Simulation summary

- Y,W-codoped polar orthorhombic HfO$_2$ (Pca2₁) with 6.25% Y and 3.12% W on the cation sites, stress-free, single Hf$_{29}$Y$_2$WO$_{64}$ special quasirandom structure, lowest-barrier path found without constraints for polarization reversal in 32 formula units: PBEsol (remark: not checked against measurements) polarization switching barrier 48.1 meV per formula unit
- Ga$_2$O$_3$ in the amorphous state, O atom (bonded to 3 Ga; 3.94 Å from the defect) at interstitial H (charge -1; as H on metal; nearest metals Ga at 1.6 Å, Ga at 1.8 Å, Ga at 2.8 Å, Ga at 2.9 Å and Ga at 3.0 Å): r²SCAN (remark: such values missed their lab check; a learned potential made the glass; usually not the lowest form at this charge) NQCC C_Q for ¹⁷O 6.44 MHz, EFG asymmetry parameter η 0.10
- an O vacancy in amorphous Ga-Sn oxide (Ga:Sn = 1:1), mean over sites: HISS (remark: a learned potential made the glass; leaves out levels buried in the valence band, so may be too shallow; some of its traps are shallow in r2SCAN, and may ionise in a larger cell) occupied defect Kohn–Sham eigenvalue relative to the CBM, charge 0 -2.30 eV
- zinc-blende GaP (space group F-43m), interstitial H, net spin 1 μB at charge 0 and 0 μB at charge -1, in a metastable form at charge -1: HISS (remark: one charge is never the lowest (negative U); such values missed their lab check) lattice relaxation energy in charge state 0, starting from the relaxed structure of charge state -1 0.29 eV, S (q = 0, from the q = -1 geometry) 15, effective mode energy in charge state 0, one-dimensional 0/-1 configuration coordinate 19 meV, lattice relaxation energy in charge state -1, starting from the relaxed structure of charge state 0 0.28 eV, S (q = -1, from the q = 0 geometry) 14, effective mode energy in charge state -1, one-dimensional 0/-1 configuration coordinate 19 meV
- β-Si$_3$N$_4$, Bi on the Si site, charge -2, spin 1/2, about Cs symmetry, nucleus: Si with 4 N at 1.71 to 1.74 Å, 5.66 Å from the atom with the most spin, mean of 2 alike: PBEsol on HSE06 geometries (remark: the isotropic part lacks core polarization) isotropic hyperfine interaction with the ²⁹Si nucleus -5.01 MHz, ²⁹Si anisotropic HFCC A$_{aniso}$ (A∥ = A$_{iso}$ + 2A_aniso) -0.21 MHz
- MgO (space group Fm$\bar{3}$m, no. 225), Li on the Mg site neighboring B on the Mg site, spin-1/2 center with charge -1, near-Cs symmetry: r²SCAN on HSE06 geometries sum of B atomic spin populations 0.65 electrons, sum of Li atomic spin populations 0.00 electrons, sum of Mg atomic spin populations 0.06 electrons, sum of O atomic spin populations 0.29 electrons
- W$_2$C (space group P$\bar{3}$1m, no. 162), vacancy-mediated Au diffusion, replacing tungsten, with a tungsten-site vacancy as its partner: PBEsol on r²SCAN geometries (remark: the same calculation in r2SCAN missed its lab check) activation energy of diffusion at a fixed vacancy concentration 2.68 eV
- the reaction SiF2I2* → SiF2I* + I* on Si/Ti-terminated Ti5Si3(0001): optB88-vdW//rev-vdW-DF2 (remark: the same calculation in rev-vdW-DF2 missed its lab check; the program warned about an electronic state; it probably has a faster way to split) apparent activation energy relative to the gas-phase reactant -2.56 eV
- Si-H bond cleavage of cluster SiH$_2$(CH$_3$)-H (H-rich SiC or SiCO model) by HF$_2$⁻(aq), explicit solvation by 3 further H2O, 1 mol dm⁻³ etchant, direct mechanism involving no adduct, as an alternative to the lowest route found: ωB97M-V/C-PCM//B3LYP-D4 (remark: this method missed its lab check) ΔG‡ at 25 °C (maximum rise in G from the reactants or any prior minimum) 94.8 kJ/mol
- gas-phase ion-pair formation e⁻ + Ge(OH)(iPr-amd) → Ge(OH)⁺ + iPr-amd⁻ + e⁻, iPr-amd: N,N'-diisopropylacetamidinato: ωB97M-V//ωB97X-D3(BJ) (remark: not checked against measurements) thermochemical reaction threshold ΔE(0 K) 8.59 eV
- reaction 1/3 Al(CH3)3(g) + 1/3 [CuCl]3(g) → Cu(s) + 1/3 AlCl3(g) + CH3(g): RPBE//rev-vdW-DF2 (remark: this method missed its lab check, putting depositions too far uphill) ΔE$_{elec}$ of reaction 0.70 eV, free energy change of the reaction at 200 °C, 1 bar of each gas 0.25 eV, free energy change of the reaction at 300 °C, 1 bar of each gas 0.17 eV, free energy change of the reaction at 400 °C, 1 bar of each gas 0.10 eV
- reaction Ti(N(CH3)2)2Cl2* → Ti(CH3NCH2)(N(CH3)2)Cl2* + H* on Si-terminated C54-TiSi2(111) precovered with 8.8 Cl per nm², supercell area of 1.36 nm²: harmonic transition-state theory on r²SCAN+rVV10//rev-vdW-DF2 (remark: the same calculation in rev-vdW-DF2 missed its lab check on clean surfaces' barriers; the surface itself rearranges; the layer rearranges into a lower form than its reference; the barrier may be too high, as the path starts above the reactants' lowest state; counts from the reactant's rearranged layer; the top may be too high, as its layer is in a higher form than the reactant's; the search may have missed a lower arrangement of the layer; may include a further rebuilding of the surface; may be too fast, as any rise to the separated fragments isn't counted) log10 of the forward rate constant in s⁻¹ at 200 °C -5.0, log10 of the forward rate constant in s⁻¹ at 300 °C -2.0, log10 of the forward rate constant in s⁻¹ at 400 °C 0.2